Formula	Space group	System	Functional	Average DOS within approximately ±0.2 eV of the Fermi level [states/eV per atom]
MgYPdAu(110) surface	F-43m, #216	9.6 Å slab	rMS-RPBEl	0.620